Simulation summary

Crystal  System  Method  Remark  Result
interstitial H in amorphous In2O3 (in cells of 150 atoms)  150-atom sample no. 5  r2SCAN + transition-state theory  a learned potential made the glass; not checked against measurements  proton-to-deuteron diffusion coefficient ratio at 100 °C 2.2; proton-to-deuteron diffusion coefficient ratio at 200 °C 1.9; proton-to-deuteron diffusion coefficient ratio at 300 °C 1.7; proton-to-deuteron diffusion coefficient ratio at 400 °C 1.6
hydrogen interstitial defect in amorphous In-Sn-Zn oxide of metal composition In:Sn:Zn = 1:1:1  independent structural model 1 with 150 atoms  r2SCAN + transition-state theory  a learned potential made the glass; not checked against measurements  proton-to-deuteron diffusion coefficient ratio at 100 °C 3.0; proton-to-deuteron diffusion coefficient ratio at 200 °C 2.2; proton-to-deuteron diffusion coefficient ratio at 300 °C 1.8; proton-to-deuteron diffusion coefficient ratio at 400 °C 1.6
hydrogen interstitial defect in amorphous In-Ga-Zn oxide of metal composition In:Ga:Zn = 2:1:3  independent structural model 3 with 162 atoms  r2SCAN + transition-state theory  a learned potential made the glass; not checked against measurements  proton-to-deuteron diffusion coefficient ratio at 100 °C 1.6